According to r2SCAN+SOC, ordered Ta₁.₅Nb₁.₅Ru (I4mm, #107) has a heat of formation of -0.3 eV/atom. At the PET-OMAD-S (machine-learned potential) level, LaTiTaO₆ (P3̄1c, #163) (+1% biaxial strain in the (0001) plane) shows a mean atomic volume of 14 Å3/atom. At the BEEF-vdW level, ordered SnS₁.₅Te₀.₅ (P3m1, #156) (remark: doubtful: it relaxed to a cell whose proportions differ from the given one's by over 8%) shows a heat of formation of -0.3 eV/atom. According to PBEsol, CaPdPtGa₂ (I4̄m2, #119) (on the lattice of CaPdCuGa2) has an electrical resistivity at 300 K of 22 μΩ-cm.